YF₃(010) with one added YF₃ unit, reaction Y* + 3 F* → YF3(g) at the added Y atom (originally bonded to 6 F), simulation cell with a 1.66 nm² cross-section parallel to the surface by r2SCAN+rVV10 (remark: not checked against measurements) → desorption energy of the volatile etch product 3.49 eV
a-In-Ga-O (cation ratio In:Ga = 1:1), In atom (neighbours O at 2.10, 2.12, 2.13, 2.19, 2.22 and 2.45 Å; nearest metal Ga at 3.02 Å), sample 5, generated by quenching, no defect introduced by HSE06 ΔSCF on r2SCAN geometries (remark: not checked against measurements; a learned potential made the glass) → indium 3d core-level binding energy minus its mean value in the film without defects -0.03 eV
hexagonal GaN, Mn at the Ga position neighboring a vacant N site, M_tot = 3 μ_B at q = +2, M_tot = 4 μ_B at q = +1 by DD-r2SCAN (remark: such values missed their lab check) → vertical emission energy for radiative electron capture at charge state +2 2.16 eV, vertical absorption energy for exciting an electron from the defect at charge +1 to the conduction band 3.54 eV, vertical emission energy for recombination of a valence band hole with the defect in charge state +1 0.15 eV, optical ionization energy (vertical) for hole detrapping from charge +2 1.53 eV
amorphous In-Ga oxide (In:Ga = 1:2), O atom (bonded to 3 Ga; 2.48 Å from the defect) at an O vacancy holding one H (charge -1; as H on metal; the missing O was bonded to 3 Ga; nearest metals Ga at 1.9 Å, Ga at 2.2 Å, Ga at 2.5 Å, Ga at 2.5 Å and Ga at 2.9 Å) by HSE06 on r2SCAN geometries (remark: such values missed their lab check; a learned potential made the glass; metals trap two of the electrons, and in HSE06 such forms are almost never as stable as charge +1; includes a lasting rearrangement of the glass) → NQCC C_Q for ¹⁷O 6.26 MHz
cubic BAs (space group F-43m), Mn on B's site, net spin 4 μB at charge 0 and 5 μB at charge -1 by DD-r2SCAN → (0/1-) acceptor level above the valence band 0.55 eV, (0/1-) acceptor level below the conduction band 1.33 eV
free-standing Hf₀.₅Zr₀.₅O₂ slab (parent phase: tetragonal P42/nmc, orientation: (101), cation layers: 6), indexed on a 3.6 × 3.6 × 5.2 Å cell, Hf and Zr in alternate planes, with 2 H2O taken up on each face, doped with 2 Y for Hf and 1 O vacancy per 45 Å² cell, dopants in the middle layers by r2SCAN on r2SCAN+rVV10 geometries (remark: not checked against measurements) → solution energy relative to bixbyite Y₂O₃ and monoclinic HfO₂ -0.265 eV per Y
antipolar orthorhombic (Pbca) HfO2 with Pr on 6.25% of the cation sites and compensating vacancies on 1.56% of the O sites, stress-free, one quasi-random Hf30Pr2O63 cell by r2SCAN+rVV10 → mean Bader charge on Pr atoms 2.23 e, mean Bader charge on Hf atoms 2.73 e, mean Bader charge on O atoms -1.37 e
monoclinic Ga₂O₃, In at the Ga position neighboring Li at the Ga position, charge -1, spin 1/2, on the Ga site with 4 O at a mean 1.84 Å and the Ga site with 6 O at a mean 2.00 Å, about C1 symmetry, nucleus: Ga with 4 O at 1.78 to 1.88 Å, 3.23 Å from the atom with the most spin by PBEsol on HSE06 geometries → Voronoi atomic spin population ρ -0.001 electrons
a-Ga-Zn-O (cation ratio Ga:Zn = 1:5), O atom (bonded to 2 Ga and 2 Zn; to 2 Ga and 1 Zn without the defect; 3.11 Å from the defect) at interstitial H (charge +1; as a hydroxyl; nearest metals Zn at 2.5 Å, Zn at 2.5 Å, Ga at 2.7 Å, Zn at 2.9 Å and Zn at 3.3 Å) by DFT (r2SCAN) (remark: not checked against measurements; a learned potential made the glass; without the cell's charged background, about 0.2 eV higher per unit of positive charge; with the core hole its sign may differ) → ΔEB(O 1s, initial state) with respect to the pristine-film O average 0.33 eV, initial-state ΔBE(O 1s) vs. the same atom without the defect 0.42 eV
GeTe (space group R3m), polar rhombohedral structure, in shear on (11-20) along [-1101], other stresses relaxed by DFT (r2SCAN) (remark: the structure may change to another form before the highest stress) → separation of the germanium–tellurium neighbours most extended by the load when sheared to 5.7% strain 3.510 Å, separation of the germanium–tellurium neighbours most extended by the load when sheared to 6.1% strain 3.527 Å, separation of the germanium–tellurium neighbours most extended by the load when sheared to 7% strain 3.571 Å, separation of the germanium–tellurium neighbours most extended by the load when sheared to 8.8% strain 3.654 Å, separation of the germanium–tellurium neighbours most extended by the load when sheared to 10.5% strain 3.744 Å, separation of the germanium–tellurium neighbours most extended by the load when sheared to 11.3% strain 3.790 Å
SiMe3(NHSiMe3) adsorbed on bare rutile TiO2(110), coverage 0.87 per nm², intact by r2SCAN+rVV10 → net charge of the adsorbed species by Bader partitioning 0.13 e, shift in the local vacuum level above the surface upon adsorption -1.03 eV
(101) face of alpha-cristobalite SiO₂ carrying 4.9 hydroxyls per square nanometre as single silanols, surface O atom (bonded to Si, and to Sn of the adsorbate; 0.4 Å below the adsorbate-free surface's top heavy atom) beside the adsorbed product of the step O-H* + Sn(tBu)(NMe2)3 → O-Sn(tBu)(NMe2)2* + HNMe2, areal coverage of 0.61 per square nanometer by r2SCAN ΔSCF on r2SCAN+rVV10 geometries (remark: its lab check passed, but had no case like this; the product may have lower forms) → O 1s BE (vs. E_vac of the adsorbate-free surface, one-point calibration to experiment) 536.79 eV, oxygen 1s core-electron binding energy shift (ΔCEBE) from the same level in the substrate -1.18 eV, O 1s BE shift from the substrate line (initial-state part only) -0.50 eV, final-state contribution to the O 1s core-level shift relative to the substrate peak -0.68 eV
triclinic ordered GeSe₀.₂₅S₀.₇₅ (space group P-1, triclinic), Sn at the S position, ordered-alloy cell, site 2i, Ge coordination number 3, mean interatomic distance to these Ge atoms 2.43 Å by r2SCAN+rVV10 with HSE06 band edges (remark: a charge may not be stable) → (0/1-) acceptor level above the valence band 0.82 eV, (0/1-) acceptor level below the conduction band 0.79 eV, (1-/2-) double acceptor level above the valence band 0.89 eV, (1-/2-) double acceptor level below the conduction band 0.73 eV
splitting of (CH₃)₂NNH₂* into N(CH₃)₂* and NH₂* on the (110) face of molybdenum with preadsorbed fluorine at 10.7 × 10¹⁴ cm⁻², 1.12 nm² of surface per periodic cell by r2SCAN+rVV10//rev-vdW-DF2 (remark: the same calculation in rev-vdW-DF2 missed its lab check on clean surfaces' barriers; the layer rearranges into a higher form than its reference, and a lower one may exist; the layer has a lower arrangement that the search missed) → transition-state energy relative to the adsorbed reactant 0.64 eV
(Zn, Sn)-codoped w-AlN with Zn on 8.33% and Sn on 8.33% of cation sites, zero pressure, single Al₄₀Zn₄Sn₄N₄₈ SQS realization, uniform (no nucleation or domain walls) switching through the layered hexagonal structure by DFT (LDA) (remark: the same calculation in r2SCAN+rVV10 missed its lab check; real films switch at far lower fields) → forward-switching intrinsic Ec, from the steepest gradient of the energy–polarization path 27.3 MV/cm, intrinsic coercive field from the maximum slope of the switching path, backward 27.4 MV/cm
otherwise hydrogen-terminated Si(001) 2x1 surface, reaction Sb(CH3)3(g) → Sb(CH3)2* + CH3* (dissociative adsorption) at neighbouring atoms of two dimers in one row (bare Si and bare Si), cell cross-section 2.36 nm² parallel to the surface by r2SCAN+rVV10 (remark: this method missed its lab check on barriers) → activation barrier relative to the adsorbed state 1.33 eV, ΔETS with reactants at infinite separation as reference -0.08 eV, barrier for the reverse reaction 2.93 eV
methyl-terminated OSG (SiCOH) with Me/Si = 1.0 (Si₂₂C₂₂O₃₃H₆₆ cell), reaction Si-CH3 + H2S → Si-SH + CH4 of one molecule with one Si-CH3 bond, transition state of attack on Si (linked to 3 O, 1 C) with C leaving (linked to 3 H, 1 Si, at 110°/111°/112° to the bond), for one representative linkage of 1.85 Å by r2SCAN+rVV10 (remark: the glass is a bond-switching model) → Bader atomic charge Q of the attacked silicon centre 3.15 e, net Bader charge on the departing C -0.48 e, net Bader charge on the reacting molecule's S -0.49 e, QTAIM charge of the transferred H atom 0.06 e
Ge(100)-(2×1) with Cl-saturated dimers (1 Cl on each dimer Ge), one impact of a neutral 25 eV Ar atom, incident along the surface normal, on a trajectory passing 0.90 Å from the Cl atom 2.0 Å above the top and 0.65 Å from the Ge atom at the top, substrate at 0 K by r2SCAN+rVV10 on r2SCAN geometries (remark: not checked against measurements; one trajectory, not a mean) → E(relaxed slab) + E(departed species at rest) − E(initial slab) − E(free projectile) 1.64 eV
HfF₄⁻ formation from gaseous HfF₄(C₂H₄) by electron-induced dipolar dissociation with loss of C₂H₄⁺ by CCSD(T)//ωB97X-D3(BJ) (remark: not checked against measurements) → thermochemical threshold at 0 K 10.38 eV
h-BN, C at the B position neighboring C at the N position, at the measured lattice, charge -1, C2v symmetry, atom: one of the defect's two C, with 1 C and 2 N as neighbours by DFT (r2SCAN) → on-site force constant along the stiffest axis (all other atoms fixed) 62.6 eV/Å², self-force constant along the middle principal axis with the rest of the lattice frozen 50.1 eV/Å², on-site IFC (softest axis, other atoms fixed) 4.76 eV/Å²
Ru2Al3 (space group I4/mmm), Na migration by the vacancy mechanism, on Al's site, paired with a vacancy of Al, rich limits set by the pure elements or spontaneous vacancies, ignoring other compounds by PBEsol on r2SCAN geometries (remark: the same calculation in r2SCAN missed its lab check; an upper bound; diffusion in real samples may be far faster) → diffusion activation energy at the equilibrium vacancy concentration under Ru-rich conditions 2.99 eV, diffusion activation energy at the equilibrium vacancy concentration under Al-rich conditions 4.11 eV
polar orthorhombic (Pca21) HfO2 with Sr on 3.12% of the cation sites and Nb on 6.25% of the cation sites, stress-free, one quasi-random Hf29Nb2SrO64 cell by DFT (PBEsol) (remark: not checked against measurements) → polycrystalline bulk modulus in the Hill approximation 210 GPa, Hill shear modulus, GH 108 GPa
tetragonal intermetallic Al₃Zr (space group I4/mmm, tetragonal), suspended (101)-oriented film, 1.22 nm in thickness,, D0₂₃ structure, symmetric Al-terminated slab of 25 layers, cut 0.49 Å above the next Al atomic plane by DFT (r2SCAN) → separation of atomic planes 1 and 2 from the top after relaxation 0.577 Å, separation of atomic planes 2 and 3 from the top after relaxation 0.486 Å, separation of atomic planes 3 and 4 from the top after relaxation 0.333 Å
a single B adatom on Al(110) by RPBE (remark: not checked against measurements) → adatom binding energy relative to the free atom (negative = bound) -5.167 eV
Ni(iPr-dad)2 adsorbed on Al/Ni-terminated NiAl(110) precovered with 1.8 CH3CH(CH2)CH3 per nm², 1.64 nm² cell, iPr-dad: 1,4-diisopropyl-1,4-diazabutadiene by r2SCAN+rVV10//rev-vdW-DF2 (remark: the same calculation in rev-vdW-DF2 missed its lab check on clean surfaces) → E_ads (negative if bound) -1.27 eV, adsorption energy penalty vs. the clean surface (positive = weaker binding) -0.05 eV
hexagonal VN (vanadium nitride) (space group P-6m2, hexagonal), Be interstitial defect by optB86b-vdW on r2SCAN geometries (remark: not checked against measurements; a structure wasn't relaxed in its final electronic state) → solution energy of Be relative to bulk Be 1.90 eV
a-InGaZnO₄ model prepared by cooling at 3 K/ps, O atom (neighbours In at 2.18 Å (which has 5 O), In at 2.23 Å (4 O), In at 2.23 Å (5 O), In at 2.25 Å (6 O); 2.77 Å from the defect) at an O vacancy holding one H (charge 0; as H on metal; the missing O was bonded to 2 In and 1 Zn; nearest metals In at 1.9 Å, In at 2.1 Å, Zn at 2.1 Å, Ga at 3.3 Å and Zn at 3.4 Å) by HSE06 on r2SCAN geometries (remark: a learned potential made the glass; it may ionize in a larger cell; this form is never the stable one in HSE06) → s-orbital spin population in the atom's PAW sphere 0.017 electrons, p-projected spin density integrated over the atomic PAW sphere 0.069 electrons
gaseous Cr(CO)5(NH3)⁺, doublet, cation of: amminepentacarbonylchromium by ωB97X-D3(BJ) → zero-point energy 2.187 eV
first transition state in the aqueous cleavage of the Si-O bond of SiH3-OH by acid hydrolysis with H3O⁺, 3 further explicit waters, etchant at 1 mol/L, associative path; at this point: Si-O forms and H transfer by B3LYP-D4/C-PCM → silicon–oxygen separation along the bond to the leaving group 1.725 Å, imaginary-mode frequency νi (magnitude) 460 cm^-1, r(Si–O, forming) 2.539 Å, entering group–reaction centre–leaving group angle 179 degrees
Nb_Ta substitutional defect in amorphous Cu₅₀Ta₅₀, averaged over sites by PBEsol on r2SCAN geometries (remark: not checked against measurements; a learned potential made the glass; only 2 sites gave a value; sites were chosen for an easy hop of the host's atom) → binding energy with an adjacent tantalum vacancy, positive when binding is favorable 0.00 eV, Em (hop into adjacent Ta vacancy) 0.31 eV
anatase TiO₂ co-doped with 1 La and 1 Sb on Ti sites per 16 formula units, minimum-energy configuration among those examined, symmetry P1, at zero applied stress by r2SCAN+rVV10 (remark: not checked against measurements; functionals give different space groups) → O contribution to the valence band maximum 0.93, Ti contribution to the valence band maximum 0.06, fraction of Ti character at the bottom of the conduction band 0.97
cubic Pt (space group Fm-3m, cubic), tensile loading in the [111] direction, uniaxial stress state by RPBE (remark: sensitive to the electronic smearing; past the first instability in r2SCAN) → true tensile stress at 5% strain 6.99 GPa, true tensile stress at 7.5% strain 10.4 GPa, true tensile stress at 10% strain 13.3 GPa, true tensile stress at 12.5% strain 15.8 GPa, true tensile stress at 15% strain 17.7 GPa, true tensile stress at 17.5% strain 19.1 GPa